Simulation summary

At the HSE06 level, Ru2Mo2Si3Ge (space group P4mm) (on the lattice of Co2Mo2Si3Ge) shows a calculated band gap of 0.00 eV.
According to r2SCAN, ScMn3Pd12 (space group P4/mmm) has a calculated band gap of 0.00 eV.
At the PBEsol level, double perovskite LiLa2NbO6 (-2.4% biaxial strain in the (001) plane) shows a calculated band gap of 3.56 eV.
According to TM, AgAu2InSb2 (space group P-4m2) has a calculated band gap of 0.00 eV.